{"formula": "H/Zn(0001) (single adatom)", "xc": "PBEsol", "remark": "the same calculation in r2SCAN+rVV10 missed its lab check on barriers", "hopping diffusion barrier E_hop along the lowest-barrier direction [eV]": 0.072}
{"formula": "Mg-substituted polar orthorhombic HfO2 with Mg on 3.12% of cation sites, having compensating vacancies on 1.56% and uncompensated vacancies on 1.56% of its O sites", "case": "0 GPa, Hf31MgO62 quasirandom supercell, single configuration", "xc": "PBEsol", "remark": "not checked against measurements", "computed VBM–CBM gap (counting any defect levels) [eV]": 1.73}
{"formula": "Rh(111) with no preadsorbed species", "case": "band of the antisymmetric N-C stretch of CH3 bonded to N (mixed with the rock of CH3 bonded to N; the higher in wavenumber of 2 such; one mode per cell) at the reacting site after the step SiMe3(NMe2) → SiMe3* + NMe2*, 1.0 nm² supercell", "xc": "r²SCAN+rVV10", "remark": "such values missed their lab check in r2SCAN+rVV10; the product may have lower forms", "harmonic vibrational frequency [cm^-1]": 1132}
{"formula": "parallel bilayer of CdI2-type ZnCl2 on PtS2 midway between AbC AbC and AbC BcA stacking", "case": "site letters run upward, cations lowercase and anions uppercase, layers constrained to equal in-plane lattice constants", "xc": "rev-vdW-DF2", "remark": "not checked against measurements", "relative energy with respect to AbC AbC stacking [meV per unit cell]": 13.60, "van der Waals gap (distance between facing atomic planes) [Å]": 3.146, "electrostatic potential jump from the vacuum below to the vacuum above [mV]": 153.9}
{"formula": "polar Pca2_1 ZrO2(001) slab between the Ti faces of two TiN(111) electrodes shorted together", "case": "8 cation planes thick, rock-salt TiN strained to fit the film, abrupt single-domain model, polarization counted from cubic fluorite, with 1/2 O removed and 1/2 N added for each outermost cation at its top interface, polarized away from the top interface, at the interface that the polarization points away from", "xc": "r²SCAN+rVV10", "remark": "not checked against measurements", "number of contacts per unit area between film N and electrode Ti atoms [per nm²]": 11.3, "closest N(film)···Ti(electrode) contact [Å]": 2.07, "mean contact distance d(N_film–Ti_electrode) [Å]": 2.12, "number of contacts per unit area between film O and electrode Ti atoms [per nm²]": 11.3, "closest O(film)···Ti(electrode) contact [Å]": 2.09, "mean contact distance d(O_film–Ti_electrode) [Å]": 2.14}
{"formula": "monoclinic hafnium dioxide", "case": "Nb at the Hf position neighboring Sc at the Hf position, charge -1, spin 1/2, about C1 symmetry, nucleus: Sc with 7 O at 2.06 to 2.31 Å, part of the defect, 3.85 Å from the atom with the most spin", "xc": "HSE06", "remark": "transition-metal guests' couplings missed their lab check", "⁴⁵Sc hyperfine tensor eigenvalue closest to zero [MHz]": 2.84, "middle-magnitude principal ⁴⁵Sc HFCC [MHz]": 3.10, "principal ⁴⁵Sc hyperfine coupling constant (largest in magnitude) [MHz]": 5.19, "⁴⁵Sc hyperfine A_iso (core-polarization term) [MHz]": -0.68}
{"formula": "Ga-doped polar orthorhombic ZrO2 (Pca2₁) with Ga on 6.25% of cation sites and charge-compensating vacancies on 1.56% of O sites", "case": "(001) epitaxial film, biaxial strain of -3%, alloy modelled by one Zr30Ga2O63 SQS, spatially uniform switching by oxygen transit through the metal planes, via Pbcm", "xc": "LDA", "remark": "the same calculation in r2SCAN+rVV10 missed its lab check; real films switch at far lower fields", "ideal coercive field from the steepest point of the switching energy profile, forward [MV/cm]": 12.9, "intrinsic E_c from the steepest slope of the path (backward) [MV/cm]": 11.1}
{"formula": "fragmentation of adsorbed Al(CH3)2Cl2 into Al(CH3)Cl2 and CH3 adspecies on Al-terminated Ni2Al3(10-11)", "xc": "rev-vdW-DF2", "remark": "this method puts whole depositions too far uphill", "surface reaction energy ΔE, each adsorbate in its own cell [eV]": -0.76}